crystal & symmetry & case & functional & result \\
\hline
Ag8Al & I4/mmm, No. 139 & (100) slab, film thickness 4.3 Å & PBEsol & specific surface energy 1.20 J/m^2 \\
Ag2SnTe3 & Cc, No. 9 & - & LDA & calculated energy gap between occupied and unoccupied states 0.050 eV \\